## HfO6SnSr2 (I4/m, #87)
rSCAN results
remark: doubtful: the cell and its end members may not have kept one structure
alloy formation enthalpy from the I4/mcm parent compounds SrSnO3 and SrHfO3: -14.05 meV atom⁻¹